Simulation summary

| formula | symmetry | method | remark | result |
|---|---|---|---|---|
| Ca2CoFeO6 | P-1 | DFT-HSE06 | - | maximum absolute local magnetic moment on Fe (atomic-sphere integration) 3.03 Bohr magnetons; maximum absolute local magnetic moment on Co (atomic-sphere integration) 2.85 Bohr magnetons; maximum absolute local magnetic moment on O (atomic-sphere integration) 0.14 Bohr magnetons |
| Ag₂F₈ScSr | P1̄, No. 2 | DFT-HSE06 | - | maximum absolute local magnetic moment on Ag (atomic-sphere integration) 0.34 Bohr magnetons; maximum absolute local magnetic moment on F (atomic-sphere integration) 0.11 Bohr magnetons |
| Ruddlesden-Popper Sr3Fe2O6 | I4/mmm | DFT-HSE06 | - | maximum absolute local magnetic moment on Fe (atomic-sphere integration) 3.78 Bohr magnetons; maximum absolute local magnetic moment on O (atomic-sphere integration) 0.20 Bohr magnetons |
| KNi(SO4)F | Pna21 | DFT-HSE06 | - | maximum absolute local magnetic moment on Ni (atomic-sphere integration) 1.74 Bohr magnetons |
| Ag₂Cl₉Cs₃Ni | P3̄m1, No. 164 | DFT-HSE06 | - | maximum absolute local magnetic moment on Ni (atomic-sphere integration) 1.62 Bohr magnetons |
| Ba₂F₉KNi₂ | R3m, No. 160 | DFT-HSE06 | - | maximum absolute local magnetic moment on Ni (atomic-sphere integration) 1.74 Bohr magnetons |
| BaO₁₇V₁₀ | C2/c, No. 15 | DFT-HSE06 | - | maximum absolute local magnetic moment on V (atomic-sphere integration) 1.49 Bohr magnetons |
| Ag₂F₈Ni₃ | C2/m, No. 12 | DFT-HSE06 | - | maximum absolute local magnetic moment on Ni (atomic-sphere integration) 1.75 Bohr magnetons |
| KCuF5 | Imma | DFT-HSE06 | - | maximum absolute local magnetic moment on Cu (atomic-sphere integration) 0.59 Bohr magnetons |
| F₄LiU | C2/c, No. 15 | DFT-HSE06 | - | maximum absolute local magnetic moment on U (atomic-sphere integration) 2.53 Bohr magnetons |
| 6H-perovskite Ba₃Ir₂O₉Sm | - | DFT-HSE06 | 4f moments left out | maximum absolute local magnetic moment on Ir (atomic-sphere integration) 0.19 Bohr magnetons |
| IrLa₂Ni₄Sb₃ | P4̄m2, No. 115 | DFT-HSE06 | - | maximum absolute local magnetic moment on Ni (atomic-sphere integration) 0.72 Bohr magnetons; maximum absolute local magnetic moment on Ir (atomic-sphere integration) 0.46 Bohr magnetons |
| O₁₂P₃V₂ | P2₁/c, No. 14 | DFT-HSE06 | - | maximum absolute local magnetic moment on V (atomic-sphere integration) 0.79 Bohr magnetons |
| Rh3S4 | Fd-3m | DFT-HSE06 | - | maximum absolute local magnetic moment on Rh (atomic-sphere integration) 1.02 Bohr magnetons |
| BaCrF₆Li | P2₁/c, No. 14 | DFT-HSE06 | - | maximum absolute local magnetic moment on Cr (atomic-sphere integration) 2.41 Bohr magnetons |
| Cu₂F₉MgTl₃ | P4/mmm, No. 123 | DFT-HSE06 | - | maximum absolute local magnetic moment on Cu (atomic-sphere integration) 0.87 Bohr magnetons |